Crystal	Case	Theory	Remark	Bader charge of the Rh atom [e]	Total Bader charge of the ligands [e]	Outward displacement of the Rh atom [Å]	Length of the Rh atom's shortest bond to the surface [Å]	Number of the Rh atom's remaining bonds to the surface
Rh(111) with an adatom	added Rh atom (originally bonded to 3 Rh) carrying 1 hfac, 1.55 nm² cell	r²SCAN+rVV10	r2SCAN+rVV10's magnetism here may be an artefact	0.37	-1.18	-0.06	2.38	4